Computed values

Formula  Case  Theory  Remark  Stable defect charge at E_F − E_V = 0, with E_V that of a-InGaZnO4 [e]  Stable charge q with the Fermi energy at the amorphous InGaZnO4 conduction-band edge [e]
Mg on Ga's site with added H near the interface of amorphous HfO2 on amorphous InGaZnO4  3.1 Å into the amorphous InGaZnO4 from interface 1  HISS  one site in one model; shallow levels aren't counted; its depth differs with its charge  2  0.00